compound & space group & system & functional & remark & result \\
\hline
(031)-oriented Nb$_{8}$Ta$_{7}$HfC$_{16}$ surface & P$\bar{1}$, no. 2 & - & r²SCAN & - & workfunction 3.57 eV \\
Pb$_{2}$NaIO$_{6}$ & P2$_{1}$/c, no. 14 & - & r2SCAN+rVV10 & - & average volume per atom 13.7 Å^3/atom \\
(120)-oriented wurtz-stannite CdAg$_{2}$SiS$_{4}$ surface & - & - & r2SCAN+rVV10 & perhaps lowered by a distortion & γ$_{surf}$ 0.39 J/m² \\
Nb5Ga2Sb & I4/mcm & (111) surface & r²SCAN & - & workfunction 3.99 eV \\